{"compound": "MgPtSi", "space_group": "Pnma", "method": "r²SCAN", "width of the photon-energy range with indefinite permittivity [eV]": 0.00, "C*": 18, "lightness L*": 86, "a* (+ red, − green)": -2, "b* value": 18, "minimum plasma energy over polarizations [eV]": 4.55}
{"compound": "Cl2 Mn1", "space_group": "#136", "experiment": "Cl2 Mn1 (C19, R-3m): density 2.977 g/cm³; Cl2 Mn1 (R-3m): cohesive energy 3.5 eV per atom (heats of formation)", "method": "r²SCAN+rVV10", "ρ [g cm⁻³]": 3.17, "decomposition energy (negative if stable) [meV per atom]": 6, "E_coh [eV/atom]": 3.69}
{"compound": "Au1 Na2 Sb1 Te4", "space_group": "#121", "method": "r²SCAN+rVV10", "formation energy [eV/atom]": -0.36}
{"compound": "Ac1 Al1 Si1", "space_group": "#109", "method": "PBEsol", "resistivity of a square wire of width 8 nm at room temperature [micro-ohm cm]": 105.8}
{"compound": "B1 Na3 P2", "space_group": "#14", "method": "HSE06", "calculated Eg (direct) [eV]": 2.78}
{"compound": "Ca3 N4 Zn1", "space_group": "#123", "method": "r²SCAN", "ρ [g cm⁻³]": 3.27, "E_coh [eV/atom]": 4.04, "DOS at EF [per eV per atom]": 0.306}
{"compound": "Ba1 Cu1 La1 S3", "space_group": "#11", "method": "r²SCAN", "volume [Å3/atom]": 26.5}
{"compound": "Cu3Au-type Pd3Pb", "method": "r²SCAN, from the Fermi surface", "average plasma frequency ωp [eV]": 1.79}
{"compound": "Be1 Li1 N1", "space_group": "#129", "method": "r²SCAN", "electronic contribution to the dielectric constant": 4.13, "minimum optical phonon frequency at q = 0 [cm-1]": 181, "wavenumber of the highest vibrational mode at the Brillouin zone center with TO–LO splitting [cm-1]": 968, "birefringence Δn at zero frequency": 2.32, "lowest polar phonon frequency [cm-1]": 181}
{"compound": "C2 K1 N3", "space_group": "#15", "method": "HSE06+D3", "calculated Eg (direct) [eV]": 4.55, "ρ [g cm⁻³]": 2.04}
{"compound": "F3 Fr1 Mg1", "space_group": "#221", "method": "HSE06", "magnetic moment per atom [μB per atom]": 0.00}
{"compound": "BaAc2BeO5", "space_group": "I4/mcm", "method": "PBEsol", "low-frequency dielectric constant": 27.6}